Simulation summary

Task: estimate the DFT-r2SCAN result for ordered Rb<sub>0.5</sub>Cs<sub>0.5</sub>Au<sub>2</sub>As<sub>0.25</sub>P<sub>0.75</sub> (C222) (remark: doubtful).
Answer: hole conductivity effective mass (directional harmonic mean) 0.473 mₑ

Task: estimate the BEEF-vdW result for the point defect Ru<sub>Cu</sub><sup>0</sup> in RuCo<sub>2</sub>Cu (P4/mmm) (32 atoms per supercell, pure elements as reference) (remark: doubtful: it includes the strain energy of another functional's geometry).
Answer: defect formation energy 0.04 eV

Task: estimate the optB88-vdW result for Hg substituting for Au in KAuSe (Cmcm) (1 in 8).
Answer: total magnetic moment per cell 0.999 Bohr magnetons and maximum atom-resolved spin moment 0.193 Bohr magnetons

Q: What does r2SCAN+D3(BJ) give for the point defect V<sub>Pt</sub><sup>0</sup> in HfPtS<sub>4</sub> (P-3m1) (24 atoms per supercell, pure elements as reference)?
A: The defect formation energy is 4.13 eV.

Task: estimate the DFT-PBEsol result for the (010) surface of Ba4TeI4 (C2/m) (9.7 Å film).
Answer: specific surface energy 0.37 J m-2

Task: estimate the DFT-PBEsol result for the point defect Sb<sub>P</sub><sup>0</sup> (site 4 of 6) in Ga<sub>3</sub>Al<sub>4</sub>P<sub>6</sub>Sb (R3m) (42 atoms per supercell, pure elements as reference).
Answer: defect formation energy 0.86 eV

Task: estimate the DFT-r2SCAN result for Zr<sub>2</sub>MoGe<sub>2</sub> (P4/mbm).
Answer: mean atomic volume 17.9 Å3/atom

Q: What does DFT-HSE06 give for the (110) surface of Sc5IrZn4 (P4/mmm) (9.3 Å film) (remark: doubtful: it includes the strain energy of another functional's geometry)?
A: The specific surface energy is 1.47 J m-2.

Task: estimate the DFT-PBEsol result for HfPo (P63/mmc).
Answer: DOS within ~0.4 eV of E<sub>F</sub> 0.429 states/eV per atom

Q: What does r2SCAN+rVV10 give for the point defect Si<sub>Ga</sub> in In<sub>2</sub>GaTe<sub>3</sub> (P-3m1) (1 in every 4 substituted)?
A: The DOS within ~0.4 eV of E<sub>F</sub> is 0.420 states/eV per atom.

Q: What does DFT-HSE06 give for Li substituting for Mo in TaMoN (P4/nmm) (25% Li)?
A: The DOS within ~0.4 eV of E<sub>F</sub> is 0.291 states/eV per atom.

Q: What does DFT-PBEsol give for Si substituting for Ga in NbCr4Ga (F-43m) (1 in 4)?
A: The DOS within ~0.4 eV of E<sub>F</sub> is 0.621 states/eV per atom.